Computed values

* Au3 Bi1 Cu3 Sn5 (P3m1, No. 156): PET-OMAD-S (machine-learned potential) volume 21 Å³/atom
* Mg3MnZn2O6 (P3m1), P3m1 order with 0% unlike pairs: PBEsol lattice constant a 3.281 Å, lattice constant c 15.52 Å, density 4.069 g/cm³, mean distance to the nearest neighbour 1.982 Å
* TaFeSb (F-43m), on the lattice of VFeSb: LDA magnetic moment 0.0 μB/atom
* Ni7 Pd1 (P2/m, No. 10), (001) plane strained biaxially by +1.5%: PBEsol density of states within about 0.2 eV of the Fermi level 1.675 states/eV per atom, spin polarisation near the Fermi level -79.44 %, largest spin moment on one atom 0.681 μB, energy relative to the unstrained cell 6.335 meV/atom, mean in-plane stress, positive in tension 6.045 GPa